DD-RSH-CAM predicts that a substitutional Ba impurity at the Al site in Al4AsSb3 (P-43m) (ordered phase of the alloy) (remark: spin-orbit coupling matters here, and is left out; this method missed its lab check) has an acceptor ionization energy (0/-) of 0.59 eV and an E_c − ε(0/-) of 0.88 eV.